With GFN1-xTB (tight binding), we obtain for ordered Sn0.2Si0.8C in #160 a hole mass (harmonic mean over directions) of 1.187 m_e, a shear modulus (Hill average) of 122.1 GPa, a Young's modulus (Hill average) of 304.2 GPa, an elastic constant C11 of 396.5 GPa and an elastic constant C12 of 127.8 GPa. With MS2, we obtain for In2Ga2AlP5 in C222 a hole mass (harmonic mean over directions) of 0.260 m_e. Calculations on YScAlN3 in #156 with GGA-PBE yield a hole mass (harmonic mean over directions) of 0.432 m_e. Calculations on YInN2 in #12 with GGA-PBEsol (remark: doubtful) yield a hole mass (harmonic mean over directions) of 0.485 m_e. Experiment gives unstrained SiC (phase not stated) a hole mass of 1 m_e. With GFN1-xTB (tight binding), we obtain for 10H-SiC in #156 (+2% [0001] uniaxial strain, lateral dimensions fixed) a hole mass (harmonic mean over directions) of 1.004 m_e, an energy relative to the unstrained cell of 6.172 meV/atom and a uniaxial stress, positive in tension of 8.617 GPa. Calculations on KI in Fm-3m with PBE+D3(BJ) yield a hole mass (harmonic mean over directions) of 1.011 m_e. With GGA-PBE, we obtain for Ba2ScNbO6 in #123 (remark: doubtful) a hole mass (harmonic mean over directions) of 1.709 m_e. Experiment gives unstrained NiO (rocksalt, Fm-3m) a hole mass of 6 m_e. With GGA-PBEsol, we obtain for NiO in #166 (+2% (11-20) biaxial strain) (remark: doubtful) a hole mass (harmonic mean over directions) of 0.794 m_e. With GGA-PBEsol, we obtain for RbGeBrI2 in #8 (+3.6% [001] uniaxial strain, lateral dimensions fixed) a hole mass (harmonic mean over directions) of 0.145 m_e and a uniaxial stress, positive in tension of 0.693 GPa. With GGA-PBE, we obtain for Al2AsSb in P-4m2 a hole mass (harmonic mean over directions) of 0.193 m_e. Calculations on CO2 in #15 with GGA-PBE (remark: doubtful) yield a hole mass (harmonic mean over directions) of 1.939 m_e. Calculations on MgLa2O4 in #139 with LAK yield a hole mass (harmonic mean over directions) of 1.812 m_e. With GGA-PBEsol, we obtain for ordered Cd0.5Zn0.5S0.5Se0.5 in #156 (under biaxial strain of -3% in the (0001) plane, other dimensions fixed) a hole mass (harmonic mean over directions) of 0.255 m_e and a mean in-plane stress, positive in tension of -4.411 GPa. Calculations on AlTaO4 in #36 (+3% [001] uniaxial strain, lateral dimensions fixed) with GGA-PBE (remark: doubtful) yield a hole mass (harmonic mean over directions) of 1.339 m_e. With PBE+D3, we obtain for SiO2 in P6222 (+1% uniaxial strain along [0001]) (remark: doubtful) a hole mass (harmonic mean over directions) of 2.531 m_e. With GGA-PBE, we obtain for ordered CsSn0.5Ge0.5Br3 in #83 (remark: doubtful: the gap is so narrow that the bands may be inverted) a hole mass (harmonic mean over directions) of 0.036 m_e. Calculations on ordered Sn0.5Si0.5O2 in #150 with GGA-PBE yield a hole mass (harmonic mean over directions) of 1.461 m_e. With mBJ, we obtain for TiSiN2O in #9 a hole mass (harmonic mean over directions) of 2.536 m_e. Calculations on ordered PbHf0.5Ti0.5O3 in #123 with GGA-PBEsol yield a hole mass (harmonic mean over directions) of 0.426 m_e. Calculations on TiSiO4 in Cmmm with GGA-PBEsol yield a hole mass (harmonic mean over directions) of 1.733 m_e. With LDA, we obtain for Mg3Al2N4 in C2/c (+2.4% uniaxial strain along [100]) (remark: doubtful) a hole mass (harmonic mean over directions) of 1.587 m_e. With GGA-PBEsol, we obtain for InGaPAs in I212121 (-0.5% uniaxial strain along [010]) a hole mass (harmonic mean over directions) of 0.075 m_e, an energy relative to the unstrained cell of 0.136 meV/atom and a uniaxial stress, positive in tension of -0.325 GPa. Calculations on ordered In0.5Al0.5Se0.5Te0.5 in #156 (+1.6% (0001) biaxial strain) with rev-vdW-DF2 yield a hole mass (harmonic mean over directions) of 0.236 m_e, an energy relative to the unstrained cell of 3.505 meV/atom and a mean in-plane stress, positive in tension of 1.138 GPa. With MS2, we obtain for Ba2LaAg5Te6 in #12 a hole mass (harmonic mean over directions) of 0.380 m_e. With r2SCAN+D3(BJ)-ATM, we obtain for ordered Ba0.5Ca0.5TiO3 in #123 (under +3.6% shear between [110] and [001]) (remark: doubtful) a hole mass (harmonic mean over directions) of 1.234 m_e. With GGA-PBE, we obtain for CuH2AsO4 in #33 (-1% strain applied along the [010] axis) (remark: doubtful: the gap is so narrow that the bands may be inverted) a hole mass (harmonic mean over directions) of 4.278 m_e. With GGA-PBEsol, we obtain for Sr2Pb2ZrSnTi2O12 in #107 (-3% (110) biaxial strain) (remark: doubtful) a hole mass (harmonic mean over directions) of 1.439 m_e. With GGA-PBEsol, we obtain for MgZnSc4O8 in F-43m (+2.4% uniaxial strain along [001]) a hole mass (harmonic mean over directions) of 1.126 m_e, an energy relative to the unstrained cell of 3.197 meV/atom and a uniaxial stress, positive in tension of 3.856 GPa. With GGA-PBEsol, we obtain for SrTiO3 in #99 (-0.8% (001) biaxial strain) (remark: doubtful) a hole mass (harmonic mean over directions) of 1.141 m_e. Calculations on La2ScAl3O9 in #65 (keeping the La2YAl3O9 lattice) with GGA-PBE yield a hole mass (harmonic mean over directions) of 0.855 m_e. Calculations on MgGeO3 in #155 with r²SCAN (remark: doubtful) yield a hole mass (harmonic mean over directions) of 2.569 m_e. Calculations on GeBr4 in #14 (pressure: 3 GPa) with r2SCAN+D3(BJ) (remark: doubtful) yield a hole mass (harmonic mean over directions) of 0.951 m_e.